* CrFeCN [P3m1], -2.4% biaxial strain in the (0001) plane: DFT (PBE) strain component in the direction normal to (0001) 4.410 %
* InGaNSb [P3m1], +1% biaxial strain in the (0001) plane: DFT (PBEsol) strain component in the direction normal to (0001) -0.635 %
* AgInBr2 [P-3m1], +1.5% biaxial strain in the (0001) plane: DFT (PBE) strain component in the direction normal to (0001) -1.642 %
* RuCo3Si4 [R3], +0.75% biaxial strain in the (0001) plane: DFT (PBE) strain component in the direction normal to (0001) -0.586 %
* ordered Ge0.5Sn0.5S1.5Se0.5 [P3m1], -3% biaxial strain in the (0001) plane: r2SCAN+D3(BJ) strain component in the direction normal to (0001) 2.118 %
* MoVS2Se2 [P3m1], -1.5% biaxial strain in the (0001) plane: PBE+D3(BJ) strain component in the direction normal to (0001) 0.681 %
* Y3Ni13B2 [P6/mmm], +1% biaxial strain in the (0001) plane: DFT (PBEsol) strain component in the direction normal to (0001) -0.700 %
* BaAl2B2O7 [R32], +3% biaxial strain in the (0001) plane: DFT (PBEsol) strain component in the direction normal to (0001) -3.085 %
* CuPt-type In0.5Ga0.5P, +1% biaxial strain in the (0001) plane: DFT (PBE) strain component in the direction normal to (0001) -0.479 %
* La4Ti3O12 [R-3], -1.5% biaxial strain in the (0001) plane: DFT (PBEsol) strain component in the direction normal to (0001) 1.279 %
* Ca7La [P-6m2], -1% biaxial strain in the (0001) plane: DFT (r2SCAN) strain component in the direction normal to (0001) 0.254 %
* alpha-Si3N4, -2.4% biaxial strain in the (0001) plane: DFT (PBE) strain component in the direction normal to (0001) 1.431 %
* ordered Sn0.625Si0.375 [P3m1], +0.75% biaxial strain in the (0001) plane: DFT (PBEsol) strain component in the direction normal to (0001) -0.421 %
* NbWS4 [P-6m2], +1.6% biaxial strain in the (0001) plane: rev-vdW-DF2 strain component in the direction normal to (0001) -0.447 %
* ScGa2AlO6 [R3], -1% biaxial strain in the (0001) plane: DFT (PBEsol) strain component in the direction normal to (0001) 0.788 %
* ZrTa5C6 [P-3m1], -1% biaxial strain in the (0001) plane: DFT (PBE) strain component in the direction normal to (0001) 0.701 %
* Mo3ReS4Se4 [P-6m2], -1% biaxial strain in the (0001) plane: PBE+D3(BJ) strain component in the direction normal to (0001) 0.400 %
* NiCo5Pd2 [P3m1], +3% biaxial strain in the (0001) plane: DFT-LDA strain component in the direction normal to (0001) -2.189 %
* MoSnSi [P3212], -1% biaxial strain in the (0001) plane: DFT (PBEsol) strain component in the direction normal to (0001) 0.656 %
* Chevrel-phase Mo6InSe8, +2% biaxial strain in the (0001) plane: DFT (PBEsol) (remark: doubtful) strain component in the direction normal to (0001) -1.243 %
* ordered KTa0.5Nb0.5O3 [R3m], +1.5% biaxial strain in the (0001) plane: DFT (PBE) strain component in the direction normal to (0001) -0.671 %
* WMoSSe3 [P3m1], -2% biaxial strain in the (0001) plane: PBE+D3(BJ) strain component in the direction normal to (0001) 0.782 %
* InAlO3 [R3], -1.5% biaxial strain in the (0001) plane: DFT (PBEsol) strain component in the direction normal to (0001) 0.995 %
* LiNbS3 [R3c], +1.5% biaxial strain in the (0001) plane: DFT (PBE) strain component in the direction normal to (0001) -1.113 %
* YCo3B2 [P6/mmm], +3% biaxial strain in the (0001) plane: DFT (PBE) strain component in the direction normal to (0001) -3.019 %
* ordered In0.25Ga0.25Al0.5P [R3m], -2% biaxial strain in the (0001) plane: DFT (PBEsol) strain component in the direction normal to (0001) 1.137 %
* TiSiC2 [R3m], -1.5% biaxial strain in the (0001) plane: DFT (PBEsol) strain component in the direction normal to (0001) 0.811 %
* PbSi5C5Sn [P3m1], -0.8% biaxial strain in the (0001) plane: rev-vdW-DF2 strain component in the direction normal to (0001) 0.111 %
* Sc2GaN3 [P-3m1], -1.2% biaxial strain in the (0001) plane: DFT (r2SCAN) strain component in the direction normal to (0001) 0.522 %
* LuTlPI [R3m], -1.2% biaxial strain in the (0001) plane: PBE+D3(BJ) strain component in the direction normal to (0001) 0.898 %
* TaSn2Se6 [P-3m1], +2% biaxial strain in the (0001) plane: PBE+D3(BJ) strain component in the direction normal to (0001) -1.480 %
* Pb4GeSeTe4 [R3m], +0.8% biaxial strain in the (0001) plane: DFT (PBEsol) strain component in the direction normal to (0001) -0.846 %